Calculated properties

triclinic MoSCl3 (P-1, no. 2), As dopant on a S site, 1 in 8; N12; calculated HOMO-LUMO gap: 0.232 eV
ScPt5P (P4/mmm), neutral Sc vacancy, 28-atom cell; DFT-HSE06; density of states N(E) averaged over approximately EF ± 0.4 eV: 0.262 states/eV per atom
cubic LaYAg2 (110) surface (Fm-3m, no. 225), 7.8 Å film; DFT-HSE06 (remark: doubtful: it includes the strain energy of another functional's geometry); specific surface energy: 0.91 J m-2
GaAl2PSb2 (Cm), S substituting for P, 1 in 6; DFT-r2SCAN; calculated largest spacing between adjacent energy levels near the Fermi level: 0.918 eV; calculated HOMO-LUMO gap: 0.000 eV
rhombohedral Zr3Ta3Ir2 (R32, no. 155); DFT-PBEsol; formation enthalpy: -0.42 eV/atom
TaIrSi (Pnma), (001) surface, 7.3 Å film; TASK; E_vac − EF: 4.32 eV
CsCuCdSe2 (C2/m), neutral Cd vacancy, 30-atom cell; DFT-HSE06; calculated largest spacing between adjacent energy levels near the Fermi level: 1.875 eV; calculated HOMO-LUMO gap: 1.875 eV
trigonal VSiC2 (P3m1, no. 156); DFT-r2SCAN; unit-cell edge length a: 3.113 Å; lattice parameter c: 15.59 Å
Mn2Ag2AlS6 (C2/m), (110) surface, 9.7 Å film; DFT-PBEsol; net magnetization: 0.55 μB/atom
cubic V15Rh (Pm-3m, no. 221); DFT-r2SCAN; unit-cell edge length a: 5.955 Å
monoclinic Be2HgZnTeSe3 (Cm, no. 8); MACE-MPA-0+D3(BJ) (machine-learned potential); formation enthalpy: -0.41 eV/atom
tetragonal Ti3Au4 (I4/mmm, no. 139), neutral Au vacancy (10-fold site), 35-atom cell; DFT-r2SCAN; mean outward relaxation of the nearest neighbours around the defect: -0.075 Å; max. displacement of host atoms: 0.109 Å
monoclinic In2Ga4Te5Se (Cm, no. 8), 2D form, 1 layer; DFT (LDA) (remark: doubtful); electron affinity (EA): 3.68 eV
K2TaNbO6 (I4mm); DFT-r2SCAN; formation enthalpy: -2.89 eV/atom
Ni2AuCuSn4 (P-3m1); DFT-r2SCAN; unit-cell edge length a: 4.068 Å; lattice parameter c: 10.39 Å; density: 9.512 g/cm^3; average nearest-neighbor distance ⟨dNN⟩: 2.583 Å; shortest nearest-neighbor distance: 2.507 Å
hexagonal Co4PtNi (11-20) surface (P6/mmm, no. 191), 6.0 Å film; DFT-r2SCAN; specific surface energy: 2.17 J m-2
LaPdIn2, (001) film, about 11 Å thick, with Cd for the outermost In; DFT-PBEsol (remark: doubtful); density of states N(E) averaged over approximately EF ± 0.2 eV: 0.701 states/eV per atom
cubic FrKScAgCl6 (F-43m, no. 216); DFT-PBEsol; formation enthalpy: -1.79 eV/atom
6R-tantalum diselenide, Na dopant on a Ta site (site 1 of 2), 1 in 8; rVV10 (remark: doubtful: the cells may differ in a second way, such as a distortion that only some of them made, so their differences needn't come from the stated change); density of states N(E) averaged over approximately EF ± 0.4 eV: 0.543 states/eV per atom
trigonal MoVSn2S8 (P3m1, no. 156); rVV10; unit-cell edge length a: 3.448 Å; lattice parameter c: 24.20 Å
cubic Li2MgSi (F-43m, no. 216), Ni dopant on a Li site (next to 4 Li and 4 Si), 1 in 32; DFT-r2SCAN; calculated HOMO-LUMO gap: 0.000 eV
cubic Ba2MgSeO6 (Fm-3m, no. 225); DFT-HSE06; me*: 0.34 mₑ
monoclinic Cd3Zn2S2Se3 (Cm, no. 8), I dopant on a Se site (next to 1 Cd and 3 Zn), 1 in 9; DFT-PBEsol; energy of substitution: 1.20 eV
rhombohedral strontium orthovanadate (R-3m, no. 166), Te dopant on a vanadium site, 1 in 4; DFT-r2SCAN; unit-cell edge length a: 5.764 Å; lattice parameter c: 19.90 Å; average distance from the impurity site to the 4 nearest atoms: 1.886 Å; lattice volume change on a per-atom basis: 4.454 %
SrAu2Ga2Sn (P-3m1); DFT-PBEsol; density of states N(E) averaged over approximately EF ± 0.2 eV: 0.365 states/eV per atom
CdHgZn3Se5 (Imm2); DFT-PBEsol; me*: 0.05 mₑ
monoclinic YFeF6 (100) surface (C2/m, no. 12), 7.9 Å film; DFT-PBEsol; E_vac − EF: 7.82 eV
TiCr2Mn (F-43m), Sn substituting for Cr (next to 4 Cr and 4 Ti), 1 in 16; SevenNet-l3i5 (machine-learned potential); energy of substitution: 0.32 eV
orthorhombic WAlO4 (100) surface (Cmmm, no. 65), 9.5 Å film; DFT-HSE06 (remark: doubtful: the k-mesh, or the interpolation on it, may be too coarse); E_vac − EF: 7.70 eV
Ta5Nb2MoC8 (C2/m), Zr substituting for Nb, 1 in 4; DFT-r2SCAN; energy of substitution: -0.87 eV
orthorhombic Cs2LiSb (Cmcm, no. 63); revTPSS; volume per atom: 44.0 Å³ per atom
rhombohedral HgZn6S5Se2 (R3m, no. 160), neutral Zn vacancy (site 4 of 6), 42-atom cell; DFT-r2SCAN; mean outward relaxation of the nearest neighbours around the defect: 0.013 Å; max. displacement of host atoms: 0.121 Å